Calculated properties

r2SCAN+rVV10 gives monoclinic NpU2Rb3S6 (space group C2/m) a Drude plasma energy ħΩ_p of 0.69 eV, a root-mean-square Fermi velocity of 2.28 ×10⁵ m/s, a bulk resistivity × electron mean free path of 283 ×10⁻¹⁶ Ω m², a lowest plasma frequency ω_p of 0.30 eV, a maximum plasma energy ħω_p of 0.83 eV and a resistivity–mean free path product along the best axis of 194 ×10⁻¹⁶ Ω m².
r2SCAN predicts that orthorhombic AuAg5 (space group Amm2) has a Drude plasma energy ħΩ_p of 8.24 eV, a root-mean-square Fermi velocity of 13.0 ×10⁵ m/s, a bulk resistivity × electron mean free path of 9.68 ×10⁻¹⁶ Ω m², a lowest plasma frequency ω_p of 8.05 eV, a maximum plasma energy ħω_p of 8.44 eV and a resistivity–mean free path product along the best axis of 8.93 ×10⁻¹⁶ Ω m².
r2SCAN gives rhombohedral Sc8As3PTe4 (space group R-3m) a Drude plasma energy ħΩ_p of 3.44 eV, a root-mean-square Fermi velocity of 4.66 ×10⁵ m/s, a bulk resistivity × electron mean free path of 20.3 ×10⁻¹⁶ Ω m², a lowest plasma frequency ω_p of 2.30 eV, a maximum plasma energy ħω_p of 3.88 eV and a resistivity–mean free path product along the best axis of 16.0 ×10⁻¹⁶ Ω m².
r2SCAN+rVV10 predicts that tetragonal Bi5PtSr8 (space group I-4) has a Drude plasma energy ħΩ_p of 1.21 eV, a root-mean-square Fermi velocity of 1.75 ×10⁵ m/s, a bulk resistivity × electron mean free path of 64.2 ×10⁻¹⁶ Ω m², a lowest plasma frequency ω_p of 1.07 eV, a maximum plasma energy ħω_p of 1.27 eV and a resistivity–mean free path product along the best axis of 59.7 ×10⁻¹⁶ Ω m².
r2SCAN gives monoclinic GaPdSr4 (space group C2/c) a Drude plasma energy ħΩ_p of 1.83 eV, a root-mean-square Fermi velocity of 2.89 ×10⁵ m/s, a bulk resistivity × electron mean free path of 45.7 ×10⁻¹⁶ Ω m², a lowest plasma frequency ω_p of 1.71 eV, a maximum plasma energy ħω_p of 1.97 eV and a resistivity–mean free path product along the best axis of 40.9 ×10⁻¹⁶ Ω m².
r2SCAN predicts that rhombohedral AgPtMgSr (space group R3m) has a Drude plasma energy ħΩ_p of 4.62 eV, a root-mean-square Fermi velocity of 7.72 ×10⁵ m/s, a bulk resistivity × electron mean free path of 18.9 ×10⁻¹⁶ Ω m², a lowest plasma frequency ω_p of 3.55 eV, a maximum plasma energy ħω_p of 5.07 eV and a resistivity–mean free path product along the best axis of 16.8 ×10⁻¹⁶ Ω m².
r2SCAN gives monoclinic IrCoTa (space group C2/m) a Drude plasma energy ħΩ_p of 3.39 eV, a root-mean-square Fermi velocity of 3.69 ×10⁵ m/s, a bulk resistivity × electron mean free path of 17.8 ×10⁻¹⁶ Ω m², a lowest plasma frequency ω_p of 3.16 eV, a maximum plasma energy ħω_p of 3.72 eV and a resistivity–mean free path product along the best axis of 15.3 ×10⁻¹⁶ Ω m².
r2SCAN predicts that hexagonal AgCa2 (space group P-62m) has a Drude plasma energy ħΩ_p of 3.53 eV, a root-mean-square Fermi velocity of 4.39 ×10⁵ m/s, a bulk resistivity × electron mean free path of 18.4 ×10⁻¹⁶ Ω m², a lowest plasma frequency ω_p of 3.22 eV, a maximum plasma energy ħω_p of 4.09 eV and a resistivity–mean free path product along the best axis of 14.6 ×10⁻¹⁶ Ω m².